Calculated properties

Task: estimate the GGA-PBEsol result for triclinic Mo$_2$VZrN$_4$ in No. 2.
Answer: Hill-averaged shear modulus G$_H$ 192.2 GPa, aggregate Young's modulus Y (VRH) 482.3 GPa, largest normal-mode wavenumber at the simulation cell's Brillouin-zone center 652.7 cm-1, Poisson's ratio ν$_H$ in the Hill approximation 0.254, polycrystalline longitudinal sound velocity 8.488 km/s and polycrystalline shear wave velocity 4.871 km/s

Q: What does PET-OMat-S (machine-learned potential) give for rhombohedral MoIn$_6$O$_{12}$ in No. 148?
A: The Hill-averaged shear modulus G$_H$ is 59.41 GPa, the aggregate Young's modulus Y (VRH) is 157.0 GPa, the C11 is 213.9 GPa, the C12 is 105.8 GPa, the C13 is 108.8 GPa and the C33 is 245.2 GPa.

Q: What does r2SCAN+D3(BJ) give for rhombohedral COSe in No. 160 (lattice fixed to that of COS)?
A: The Hill-averaged shear modulus G$_H$ is 6.82 GPa, the aggregate Young's modulus Y (VRH) is 17.43 GPa, the C11 is 18.95 GPa, the C12 is 8.12 GPa and the C13 is 3.61 GPa.

Task: estimate the GGA-PBEsol result for LuAsO3 in R3m.
Answer: Hill-averaged shear modulus G$_H$ 24.47 GPa, aggregate Young's modulus Y (VRH) 66.59 GPa, C11 157.7 GPa, C12 99.66 GPa and C13 53.55 GPa

Q: What does PET-OMAD-S (machine-learned potential) give for trigonal MgSr$_2$Se$_3$ in No. 164?
A: The Hill-averaged shear modulus G$_H$ is 27.81 GPa, the aggregate Young's modulus Y (VRH) is 70.21 GPa, the C11 is 81.19 GPa, the C12 is 32.22 GPa, the C13 is 33.13 GPa and the C33 is 83.86 GPa.

Q: What does MACE-MPA-0 (machine-learned potential) give for tetragonal Al$_8$Fe$_4$Hf in No. 139 (under an applied pressure of 5 GPa)?
A: The Hill-averaged shear modulus G$_H$ is 94.37 GPa, the aggregate Young's modulus Y (VRH) is 236.3 GPa, the C11 is 321.9 GPa, the C12 is 51.26 GPa, the C13 is 84.05 GPa and the C33 is 351.7 GPa.

Task: estimate the SG4 result for trigonal InScSe$_2$ in No. 164.
Answer: Hill-averaged shear modulus G$_H$ 22.22 GPa, aggregate Young's modulus Y (VRH) 57.49 GPa, C11 76.02 GPa, C12 26.84 GPa, C13 29.53 GPa and C33 96.76 GPa

Q: What does rev-vdW-DF2 give for trigonal RuHfCl$_6$ in No. 162?
A: The Hill-averaged shear modulus G$_H$ is 8.80 GPa, the aggregate Young's modulus Y (VRH) is 22.19 GPa, the C11 is 22.16 GPa, the C12 is 5.31 GPa and the C13 is 6.61 GPa.

Q: What does PET-OMAD-S (machine-learned potential) give for Sr3PtAl2InPb2 in Amm2?
A: The Hill-averaged shear modulus G$_H$ is 27.23 GPa, the aggregate Young's modulus Y (VRH) is 68.18 GPa, the Poisson's ratio ν$_H$ in the Hill approximation is 0.252, the polycrystalline longitudinal sound velocity is 3.337 km/s, the polycrystalline shear wave velocity is 1.921 km/s and the Debye temperature derived from elastic moduli is 214.3 K.

Q: What does PET-OMat-S (machine-learned potential) give for tetragonal GaZnTi$_2$ in No. 123?
A: The Hill-averaged shear modulus G$_H$ is 41.53 GPa, the aggregate Young's modulus Y (VRH) is 110.9 GPa, the C11 is 162.7 GPa, the C12 is 64.30 GPa, the C13 is 106.1 GPa and the C33 is 131.0 GPa.

Q: What does MACE-MPA-0 (machine-learned potential) give for rock salt indium nitride in No. 225 (under an applied pressure of 1 GPa)?
A: The Hill-averaged shear modulus G$_H$ is 96.60 GPa, the aggregate Young's modulus Y (VRH) is 245.3 GPa, the C11 is 286.1 GPa, the C12 is 123.3 GPa, the C44 is 108.3 GPa and the Poisson's ratio ν$_H$ in the Hill approximation is 0.270.

Q: What does SevenNet-0 (machine-learned potential) give for rhombohedral DyNaSSe in No. 160?
A: The Hill-averaged shear modulus G$_H$ is 22.34 GPa, the aggregate Young's modulus Y (VRH) is 56.72 GPa, the C11 is 87.24 GPa, the C12 is 29.26 GPa, the C13 is 22.25 GPa and the C33 is 56.90 GPa.

Q: What does EAM (force field) give for rhombohedral Al$_6$Co in No. 166?
A: The Hill-averaged shear modulus G$_H$ is 32.01 GPa, the aggregate Young's modulus Y (VRH) is 84.13 GPa, the C11 is 146.9 GPa, the C12 is 67.62 GPa, the C13 is 52.13 GPa and the C33 is 80.84 GPa.

Q: What does SG4 give for trigonal Al$_2$Ga$_4$As$_3$Sb$_3$ in No. 156?
A: The Hill-averaged shear modulus G$_H$ is 31.92 GPa, the aggregate Young's modulus Y (VRH) is 81.38 GPa, the C11 is 106.5 GPa, the C12 is 40.40 GPa, the C13 is 32.14 GPa and the C33 is 119.5 GPa.

Task: estimate the EAM (force field) result for orthorhombic AlAu$_3$Pd$_3$Ni in No. 21 (remark: doubtful: it relaxed to a cell whose proportions differ from the given one's by over 8%).
Answer: Hill-averaged shear modulus G$_H$ 39.60 GPa, aggregate Young's modulus Y (VRH) 109.6 GPa, largest normal-mode wavenumber at the simulation cell's Brillouin-zone center 270.8 cm-1, ΔE relative to the C2/c configuration -2.059 meV atom⁻¹, Poisson's ratio ν$_H$ in the Hill approximation 0.384 and polycrystalline longitudinal sound velocity 3.961 km/s

Task: estimate the GGA-PBEsol result for tetragonal Al$_4$CuNi$_2$ in No. 139 (remark: doubtful).
Answer: Hill-averaged shear modulus G$_H$ 58.78 GPa, aggregate Young's modulus Y (VRH) 150.6 GPa, C11 188.0 GPa, C12 66.68 GPa, C33 185.6 GPa and Poisson's ratio ν$_H$ in the Hill approximation 0.281